Calculated properties

(0001) face of wurtzite-structure ZnO after hydroxylation, carrying 5.6 OH bridges per nm², O atom (bonded to C, and to Zn of the surface; accepting an H bond from O; one of 2 alike) of intact adsorbed CO2, coverage 0.92 per nm² by r2SCAN ΔSCF on r2SCAN+rVV10 geometries (remark: the slab has an unscreened polarization field; a bond of the surface opens) => final-state (screening) part of the O 1s shift (relative to the substrate's own line) 1.28 eV